Computed values

[DFT-PBEsol] tetragonal Sc8Ta (001) in I4/mmm, 6.7 Å thick film: surface energy = 1.34 J/m^2
[DFT-HSE06] orthorhombic Rb2CuAuI4Br2 in Fmmm: ΔEf = -0.89 eV/atom
[HISS] tetragonal RhPt2Zn4 in I4/mmm, Zn-site Al, 12.5% Al doping: density of states within about 0.4 eV of the Fermi energy = 0.223 states/eV per atom
[DFT-r2SCAN] Be12Au in I4/mmm, neutral N interstitial, 52-atom cell, Au-rich: E_f = 0.48 eV
[HSE06+BSE] monoclinic AlGa3Ge2O10 in Cm: n(589 nm) with excitonic effects = 1.944
[DFT-r2SCAN] tetragonal Ga2Al3N5 (001) in I4/mmm, 10.3 Å thick film: surface energy = 1.57 J/m^2
[DFT-r2SCAN] Hf2AlSi2 in Immm: ΔEf = -0.67 eV/atom
[HSE12s] orthorhombic copper germanium sulfide (Cu2GeS3) in Imm2, Ge-site Ag, 1 of 5 replaced: density of states within about 0.4 eV of the Fermi energy = 0.253 states/eV per atom
[r²SCAN-L] tetragonal Nb2Pd9Bi in P4/mmm, neutral Nb-site vacancy, 24 atoms per supercell, pure elements as reference (remark: doubtful: it includes the strain energy of another functional's geometry): E_f = 1.05 eV
[MS0] trigonal GaAl2N2P in P3m1, Al-site Pb (site 3 of 4), 1 of 16 replaced: density of states within about 0.4 eV of the Fermi energy = 0.078 states/eV per atom
[DFT-HSE06] orthorhombic HfRuSi (100) in Pnma, 6.4 Å thick film: work function Φ = 4.66 eV
[MACE-MPA-0 (machine-learned potential)] trigonal SrBi2O6 in P-31m, Sr-site Y, 1 of 6 replaced: substitution energy E_sub = -2.05 eV
[DFT-r2SCAN] orthorhombic Sr2OTe (110) in Cmcm, 12.2 Å thick film: valence band maximum below the vacuum level = 4.52 eV
[DFT-HSE06] Ti7Co6 in R-3m, neutral O interstitial, 52-atom cell: density of states within about 0.4 eV of the Fermi energy = 0.685 states/eV per atom
[PBEsol+D3(BJ)] AgCuAl2Se4 in Amm2: ΔEf = -0.44 eV/atom
[DFT-PBEsol] orthorhombic V4WRu (100) in Cmmm, 6.3 Å thick film: work function Φ = 4.81 eV
[DFT-HSE06] orthorhombic LaYSc2O6 (010) in Pmn2_1, 11.5 Å thick film: average distance from each atom to its closest neighbor = 2.098 Å, slab thickness between the outermost nuclei = 10.25 Å, minimum nearest-neighbour distance = 1.965 Å
[r²SCAN+D3(BJ)-ATM] orthorhombic Sr4Cu4BiSb3 in Imm2: V/N = 26.0 A^3/atom
[AM05] monoclinic SrCaCo4Ga3B in C2 (remark: doubtful: it includes the strain energy of another functional's geometry): ΔEf = -0.20 eV/atom
[DFT-HSE06] beta-germanium nitride in P6_3/m, Ge-site Zn, 1 of 18 replaced: calculated maximum bandgap in the neighbourhood of the Fermi energy = 1.774 eV, calculated energy gap between occupied and unoccupied states = 0.000 eV, net μ_spin per cell = 2 Bohr magnetons, maximum atom-resolved spin moment = 0.631 Bohr magnetons
[DFT-PBEsol] tetragonal Mn4RhCo3 in I4/mmm (remark: without LO-TO splitting): highest-frequency Γ mode without LO–TO splitting = 308 cm^-1
[r²SCAN+SOC] orthorhombic SrZnGa (100) in Imm2, 9.2 Å thick film (remark: doubtful: it includes the strain energy of another functional's geometry): surface energy = 0.92 J/m^2
[vdW-DF2] BaSc2Se4O12 in P-1, Bi substituting for Se (site 2 of 2), 1 in 8: calculated maximum bandgap in the neighbourhood of the Fermi energy = 3.865 eV, calculated energy gap between occupied and unoccupied states = 0.205 eV
[DFT-HSE06] orthorhombic K2PdF3Cl in Amm2, neutral Pd-site vacancy, 28 atoms per supercell, pure elements as reference (remark: doubtful: it includes the strain energy of another functional's geometry): E_f = 4.36 eV
[DFT-r2SCAN] In4GaAlSb6 in Pmm2, Pb substituting for In (site 2 of 4), 1 in 8: density of states within about 0.4 eV of the Fermi energy = 0.415 states/eV per atom
[DFT-HSE06] orthorhombic magnesium oxide (MgO) in Ibam, O-site N (site 1 of 3), 1 of 24 replaced (remark: doubtful: it includes the strain energy of another functional's geometry): substitution energy E_sub = 6.04 eV
[RPA@r²SCAN] Zn2HfSiO6 in R3: ZnHfO3–ZnSiO3 mixing energy (R3c endmembers as reference) = -4.222 meV per atom
[DFT (LDA)] rhombohedral Ga5NP3As (11-20) in R3m, 7.5 Å thick film: conduction band minimum below the vacuum level = 4.34 eV
[DFT-HSE06] orthorhombic WPt2 in Immm, W-site In, 1 of 9 replaced: substitution energy E_sub = 0.34 eV
[TASK] 4H-silicon carbide, Si-site W (site 1 of 2), 1 of 16 replaced: calculated maximum bandgap in the neighbourhood of the Fermi energy = 1.454 eV, calculated energy gap between occupied and unoccupied states = 0.468 eV; vs experiment: undoped SiC (4H, P63mc): band gap 3.2 eV (300 K)
[DFT-HSE06] ScIn2AlN4 in Amm2, Mg substituting for Sc, 1 in 4: calculated maximum bandgap in the neighbourhood of the Fermi energy = 1.914 eV, calculated energy gap between occupied and unoccupied states = 0.000 eV, net μ_spin per cell = 1 Bohr magnetons, maximum atom-resolved spin moment = 0.145 Bohr magnetons
[r²SCAN+SOC] tetragonal WMoGe4 (110) in P4/mmm, 4.7 Å thick film (remark: doubtful: it includes the strain energy of another functional's geometry): surface energy = 1.65 J/m^2